Simulation summary

Compound & Symmetry & Case & Method & Remark & Result \\
\hline
trigonal W4VCN4 & P3m1 & neutral vacant tungsten site (Va_W) (site 4 of 4), 40-atom simulation cell, with respect to the elemental phases & BLYP & doubtful: it includes the strain energy of another functional's geometry & formation energy E_f -2.25 eV \\
Hf4MoGe3 & I4/mcm & - & PET-OMAD-S (machine-learned potential) & - & ΔE_f -0.65 eV/atom \\
monoclinic CdPSe2S & C2/m & 2D form, 1 monolayer & LDA+SOC & - & harmonic average of the effective mass of holes over crystal directions 0.542 m₀ \\
tetragonal FeTi4 & I4/m & (110) surface plane, 15.0-Å-thick slab & PBEsol & - & E_surf 1.94 J m⁻² \\